According to SCAN, ZnSiN2 in P3m1 has a harmonic average of the effective mass of holes over crystal directions of 0.670 m0.
According to PBEsol, GaYN2 in R-3m has a harmonic average of the effective mass of holes over crystal directions of 0.672 m0.
According to LAK, perovskite MgGeO3 (+1% biaxial strain in the (001) plane) has a harmonic average of the effective mass of holes over crystal directions of 1.828 m0.
According to vdW-DF-C09, Bi4SnTe7 in P-3m1 (+2.4% biaxial strain in the (0001) plane) (remark: doubtful: the gap is so narrow that the bands may be inverted) has a harmonic average of the effective mass of holes over crystal directions of 0.070 m0.
At the PBEsol level, NbYO4 in P-4m2 (at 12 GPa) (remark: doubtful) shows a harmonic average of the effective mass of holes over crystal directions of 1.376 m0.
According to PBEsol, Pb2ZrTiO6 in P4/mmm has a harmonic average of the effective mass of holes over crystal directions of 0.430 m0, a VRH shear modulus G of 89.49 GPa, a Hill Young's modulus E_H of 230.1 GPa, a c11 of 298.1 GPa and a c12 of 136.7 GPa. Experiment gives PbZr0.5Ti0.5O3 (alloy) a shear modulus of 30 GPa (ceramic, sample possibly porous).
According to PBE, In2Sc5N7 in R-3m has a harmonic average of the effective mass of holes over crystal directions of 0.407 m0.
According to PBEsol, SnHfSr2O6 in P4/mmm (at 4 GPa) (remark: doubtful) has a harmonic average of the effective mass of holes over crystal directions of 1.289 m0.
At the PBE level, Li4SiCS6 in C2 shows a harmonic average of the effective mass of holes over crystal directions of 1.077 m0.
At the PBE level, Pb4MgSSe4 in I4mm shows a harmonic average of the effective mass of holes over crystal directions of 0.276 m0.
At the PBE+D2 level, Sr2NF in R-3m (remark: doubtful) shows a harmonic average of the effective mass of holes over crystal directions of 2.823 m0.
According to WC, PtZrS4 in P2/m has a harmonic average of the effective mass of holes over crystal directions of 0.563 m0.